First-principles data

compound  space group  system  method  result
P63/mmc K3P(10-10) on Cmcm Ta3N5(110)  -  -  r²SCAN+rVV10  work of separation W_sep 0.862 J/m²; d_min (film–substrate) 2.57 Å; interface dipole potential -2.32 eV
Fm-3m TiC(100)/Fm-3m VN(100) interface  -  -  r²SCAN+rVV10  work of separation W_sep 1.33 J/m²; d_min (film–substrate) 1.92 Å; ΔΦ (TiC relative to VN) 0.867 eV
Rb₂Se₂O₇  C2/c  (100) facet  r²SCAN  IP 7.18 eV
P6₃/mmc Mg(0001)/P6₃/mmc AuSn(10-10) interface  -  -  r²SCAN+rVV10  work of separation W_sep 1.52 J/m²; d_min (film–substrate) 2.60 Å; ΔΦ (Mg relative to AuSn) -0.488 eV